DFT results

monoclinic KTlPbI4 (#8); PBEsol; compression modulus 12 GPa
NiAs-type SnCu, -2.4% (10-10) biaxial strain; r²SCAN; c lattice constant 4.893 Å; density ρ 8.322 g cm⁻³; average nearest-neighbor distance ⟨d_NN⟩ 2.567 Å; shortest bond length from Sn to its first coordination sphere 2.687 Å; longest center-to-vertex distance in the Sn coordination polyhedron 2.691 Å; strain perpendicular to the (10-10) plane 2.692 % [measured: unstrained SnCu (NiAs type, P63/mmc): a = 4.198, c = 5.096 Å]
monoclinic PbGe2STe2 (#8); PBEsol; lattice parameter a 7.208 Å; unit-cell parameter b 4.161 Å; c lattice constant 10.45 Å; density ρ 6.779 g cm⁻³; average nearest-neighbor distance ⟨d_NN⟩ 2.829 Å; average nearest-neighbor distance around Pb (CN = 3) 2.818 Å
Cd5Se3Te2 (R3m), +1.5% uniaxial strain along [0001]; MACE-MPA-0 (machine-learned potential); E_strained − E_unstrained 1.166 meV/atom; applied uniaxial stress (σ > 0 for tension) 0.764 GPa
CuZrSn (P63mc); PBEsol; basal-plane resistivity scaling figure of merit (ρ_0λ) 54.87 10⁻¹⁶ Ω m²; c-axis resistivity–mean free path product 11.32 10⁻¹⁶ Ω m²; ν_VRH 0.257; polycrystalline longitudinal sound velocity 5.047 km/s; transverse sound velocity v_t of the polycrystalline aggregate 2.887 km/s; Debye temperature (elastic) 362.7 K
orthorhombic ordered WIn0.5Ga0.5O4 (#44); r2SCAN-L; calculated band gap E_g 0.00 eV
WSTe (P-3m1), +0.8% biaxial strain in the (0001) plane; r2SCAN+D3(BJ); lattice parameter a 3.371 Å; c lattice constant 13.27 Å; density ρ 8.735 g cm⁻³; average nearest-neighbor distance ⟨d_NN⟩ 2.527 Å; shortest bond length from Te to its first coordination sphere 2.709 Å; longest center-to-vertex distance in the Te coordination polyhedron 2.709 Å
cubic Mg2GeSe4 (#227); r²SCAN; mean atomic volume 23.1 Å³ per atom